At the DFT (r2SCAN) level, MnPt2Ga2 (space group Pmmn) shows a minimum platinum–gallium bond distance d$_{min}$ of 2.55 Å and a minimum manganese–platinum bond distance d$_{min}$ of 2.61 Å.

According to DFT (r2SCAN), Sc3AgN (space group Imma) has a minimum scandium–nitrogen bond distance d$_{min}$ of 2.22 Å and a minimum scandium–silver bond distance d$_{min}$ of 2.74 Å.